amorphous InGaO_x (In/Ga = 3/1), In atom (bonded to 6 O; 3.83 Å from the defect) at an O vacancy (charge 0; the missing O was bonded to 4 In; nearest metals In at 1.8 Å, In at 2.2 Å, In at 2.3 Å, In at 2.4 Å and Ga at 3.6 Å) by LAK on r2SCAN geometries (remark: such values missed their lab check, which had only other elements; a learned potential made the glass) → ¹¹⁵In nuclear quadrupole coupling constant (C_Q) -110 MHz